Computed values

Q: What does r²SCAN+rVV10 give for a cubic platinum (100)/hexagonal silicon nitride (101̄0) stack, lattice match 3 (remark: this method failed a lab check: work of separation)?
A: The work of separation is 2.96 J/m².

Task: estimate the r²SCAN+rVV10 result for a hexagonal Sc₅Ge₃ (101̄0)/cubic Pd₃Sn (110) stack.
Answer: work of separation 3.70 J/m², shortest distance across 2.42 Å and contact potential -1.15 eV